{"formula": "monoclinic Ba2BiO6Ta", "xc": "BLYP", "remark": "doubtful: it includes the strain energy of another functional's geometry", "enthalpy of formation [eV atom⁻¹]": -2.71}
{"formula": "orthorhombic GeTi", "sg": "Cmmm, #65", "xc": "MS2", "remark": "doubtful: it includes the strain energy of another functional's geometry", "enthalpy of formation [eV atom⁻¹]": -0.56}
{"formula": "Sr3Mo2Se7", "sg": "I4/mmm", "xc": "PET-OMat-S (machine-learned potential)", "enthalpy of formation [eV atom⁻¹]": -0.94}
{"formula": "TiMn2P2", "sg": "I4/mmm", "xc": "DFT-PBEsol", "enthalpy of formation [eV atom⁻¹]": -0.79}
{"formula": "orthorhombic Pb4SSe2Te", "sg": "F222, #22", "xc": "DFT (LDA)", "remark": "doubtful: it includes the strain energy of another functional's geometry", "enthalpy of formation [eV atom⁻¹]": -0.44}
{"formula": "tetragonal Fe2InS2", "sg": "I4/mmm, #139", "xc": "PET-OMat-S (machine-learned potential)", "enthalpy of formation [eV atom⁻¹]": -0.36}
{"formula": "tetradymite Bi2STe2", "xc": "optB88-vdW", "remark": "doubtful: it includes the strain energy of another functional's geometry", "enthalpy of formation [eV atom⁻¹]": -0.36}
{"formula": "monoclinic AlAs4GaIn8P6", "sg": "C2, #5", "xc": "DFT-PBEsol", "enthalpy of formation [eV atom⁻¹]": -0.23}